Calculated properties

amorphous InGaZnO_x (In/Ga/Zn molar ratio 4/2/3), O atom (bonded to 1 In and 3 Zn at 1.98 to 2.18 Å), defect-free, quenched sample 1 | r2SCAN with semicore states (remark: such values missed their lab check; a learned potential made the glass) | quadrupole coupling C_Q of ¹⁷O: -3.42 MHz
amorphous ZrF4, reaction Zr* + 4 F* + Sn(acac)2(g) → Zr vacancy + ZrF3(acac)(g) + SnF(acac)(g) at a top Zr atom (originally bonded to 6 F), 1.39 nm² cell | RPBE//r2SCAN+rVV10 (remark: r2SCAN+rVV10 missed its lab check on which materials etch; one site of one small amorphous model) | overall reaction energy per atom removed: 0.87 eV